Calculated properties

Within DFT (r2SCAN), Ba2Pd12Si7 (space group P-6) is found to have a states at the Fermi level per eV per atom of its element (Ba 5d) of 0.50, a states at the Fermi level per eV per atom of its element (Pd 4d) of 0.25 and a states at the Fermi level per eV per atom of its element (Si 3p) of 0.47.